Computed values

compound & symmetry & system & theory & remark & result \\
\hline
C20H19NO4 & No. 2 & -1.2% biaxial strain in the (010) plane & r2SCAN+D3(BJ) & doubtful & orientationally averaged effective hole mass (harmonic average) 4.176 mₑ \\
C2H6Br5SeTa & No. 36 & - & DSH & - & calculated direct band gap 4.064 eV \\